| Compound | Theory | Remark | Thermodynamic threshold (T = 0 K) [eV] |
|---|---|---|---|
| gas-phase ion-pair formation e⁻ + InCl3(OMe2) → InCl2(OMe2)⁺ + Cl⁻ + e⁻ | ωB97M-V//ωB97X-D3(BJ) | not checked against measurements | 7.31 |